Computed values

| Compound | Space group | System | Functional | Remark | Result |
|---|---|---|---|---|---|
| Cs2InH5 | P4/mmm, #123 | uniaxial strain ∥ [110]: +1% | mTASK | doubtful: the differences between the cells may be largely numerical noise or rounding | hole mass (harmonic mean over directions) 1.442 m_e |
| MnRh5Ga6 | Immm, #71 | - | r2SCAN | - | computed band gap 0.00 eV |